Calculated properties

Task: estimate the r²SCAN result for a neutral Ir vacancy in Mo3IrPtAl3 (R3) (32-atom cell).
Answer: average outward relaxation of the first-neighbor shell around the defect 0.031 Å and displacement d_max of the most displaced host atom 0.346 Å

Task: estimate the LDA result for the U2Co2In (100) surface (P4/mbm) (11.0 Å slab).
Answer: electronic DOS in a window of about ±0.2 eV centered on the Fermi energy 1.996 states/eV per atom, spin polarisation near the Fermi level 25.55 % and largest on-site spin moment 1.575 μ_B

Task: estimate the r²SCAN+D3(BJ)-ATM result for the (100) surface of KCd2F5 (Immm) (5.2 Å film).
Answer: E_vac − E_VBM 7.08 eV

Q: What does PBEsol give for Y2ScGaN4 (C2/m)?
A: The lowest zone-center optical phonon frequency (negative if imaginary) is -46.68 1/cm.

Task: estimate the PBEsol result for substitutional gallium on the aluminum site (next to 4 Al and 8 Ti) in Ti3TaAl4 (P4/mmm) (sublattice concentration 1/16).
Answer: electronic DOS in a window of about ±0.4 eV centered on the Fermi energy 0.776 states/eV per atom

Q: What does HSE06 give for a neutral lead antisite on the tellurium site (site 3 of 4) in Pb5SnS2Te4 (Pm) (periodic cell with 24 atoms) (remark: doubtful: the moment doesn't fit the electron count, so bands are partly filled on this k-mesh)?
A: The calculated widest gap in the density of states around E_F is 0.224 eV, the calculated HOMO-LUMO energy gap ΔE_HL is 0.000 eV, the total spin magnetic moment of the cell is 1.264 μ_B and the largest on-site spin moment is 0.376 μ_B.

Q: What does OFR2 give for substitutional tungsten on the molybdenum site in vanadyl molybdate (P4/n) (sublattice concentration 1/4) (remark: doubtful)?
A: The total spin magnetic moment of the cell is 3.781 μ_B.

Task: estimate the PET-OMat-S (machine-learned potential) result for V2RhGa (I4/mmm).
Answer: formation energy from the elements -0.39 eV atom⁻¹

Q: What does r²SCAN give for the Au2Pd3Sn2 (100) surface (C2/m) (9.0 Å slab)?
A: The electronic DOS in a window of about ±0.2 eV centered on the Fermi energy is 0.399 states/eV per atom.

Q: What does r²SCAN give for the EuPtGe (001) surface (P213) (12.9 Å slab)?
A: The WF is 3.63 eV.

Q: What does r²SCAN give for the (11-20) surface of SrMg2Zn2In2 (R-3m) (6.9 Å film) (remark: doubtful)?
A: The electronic DOS in a window of about ±0.2 eV centered on the Fermi energy is 0.372 states/eV per atom.

Q: What does PBEsol give for the La2Rh2Pd (101) surface (P4/mbm) (6.9 Å slab)?
A: The electronic DOS in a window of about ±0.2 eV centered on the Fermi energy is 0.370 states/eV per atom.

Task: estimate the LAK result for W substituting for Ti (8-fold site) in Ti5Si3 (P63/mcm) (1 in 20) (remark: doubtful: it includes the strain energy of another functional's geometry).
Answer: energy of substitution 0.55 eV

Q: What does r²SCAN give for the CrNi5 (10-10) surface (P-62m) (14.7 Å slab)?
A: The net magnetic moment μ is 1.02 μ_B/atom.

Q: What does LDA give for Hf substituting for Ga in Ga2S2Te (I41md) (1 in 16) (remark: doubtful: the moment doesn't fit the electron count, so bands are partly filled on this k-mesh)?
A: The total spin magnetic moment of the cell is 0.764 μ_B and the largest on-site spin moment is 0.258 μ_B.

Q: What does r²SCAN+rVV10 give for substitutional iron on the cobalt site in U2Co2Al (P4/mbm) (sublattice concentration 1/12)?
A: The electronic DOS in a window of about ±0.4 eV centered on the Fermi energy is 1.724 states/eV per atom.

Task: estimate the r²SCAN result for substitutional vanadium on the titanium site in ferric titanate (C2/c) (sublattice concentration 1/4).
Answer: total spin magnetic moment of the cell 1 μ_B and largest on-site spin moment 3.843 μ_B

Q: What does r²SCAN+rVV10 give for WMoRu3Co3 (P-6m2)?
A: The electronic DOS in a window of about ±0.4 eV centered on the Fermi energy is 0.810 states/eV per atom.

Task: estimate the PET-OMat-S (machine-learned potential) result for Li6Ac2AsP3 (Cm).
Answer: isotropic aggregate V_S 2.822 km s⁻¹ and Debye temperature (elastic) 345.5 K

Task: estimate the PBEsol result for the InAlO3 (100) surface (Pnma) (7.9 Å slab).
Answer: E_vac − E_VBM 6.73 eV

Task: estimate the BEEF-vdW result for a neutral silicon vacancy defect in Hf6Si2P (P31m) (54-atom cell, chemical potentials of the pure elements) (remark: doubtful: it includes the strain energy of another functional's geometry).
Answer: E_form 3.79 eV

Task: estimate the PET-MAD-S 1.6 (machine-learned potential) result for a neutral zirconium vacancy defect in Zr2RuGe2 (P4/mbm) (30-atom cell, chemical potentials of the pure elements).
Answer: E_form 2.64 eV

Task: estimate the PBEsol result for substitutional zinc on the platinum site (site 1 of 2) in CrPt4 (C2/m) (sublattice concentration 1/24).
Answer: energy of substitution -0.78 eV

Q: What does PET-MAD-S 1.6 (machine-learned potential) give for VTa2NbC4 (R-3m)?
A: The bulk modulus B is 236 GPa.

Task: estimate the r²SCAN result for substitutional mercury on the silver site in silver aluminum sulfide (P3m1) (sublattice concentration 1/9).
Answer: energy of substitution 1.11 eV

Task: estimate the r²SCAN result for Li3CuCl4 (R3m).
Answer: lattice parameter a 3.845 Å and c-axis length 37.54 Å

Q: What does rVV10 give for a neutral fluorine vacancy defect (site 1 of 2) in InRhF6 (C2/m) (periodic cell with 32 atoms)?
A: The total spin magnetic moment of the cell is 1 μ_B and the largest on-site spin moment is 0.608 μ_B.

Q: What does r²SCAN give for a neutral titanium antisite on the nickel site (site 1 of 3) in TiNi7 (P-6m2) (Ni-rich limit, 24-atom supercell)?
A: The E_form is -1.06 eV.

Task: estimate the MACE-MPA-0 (machine-learned potential) result for Ti2Pt3Zn (C2/m).
Answer: formation energy from the elements -0.84 eV atom⁻¹

Q: What does PBEsol give for MgZn3STe3 (Amm2)?
A: The calculated band gap E_g is 0.41 eV.

Q: What does r²SCAN give for Lu3ScNb4Si4 (I4mm)?
A: The cell volume per atom is 19.4 Å³/atom.

Task: estimate the r²SCAN result for the Ta6Ru5Rh (110) surface (C2/m) (8.1 Å slab).
Answer: WF 4.22 eV